DFT results

[WC] NbMoS₂Se₂, nanosheet (remark: doubtful): work function = 5.63 eV
[r2SCAN] Be17Ta2 in R-3m: density of states within about 0.4 eV of the Fermi level = 0.165 states/eV per atom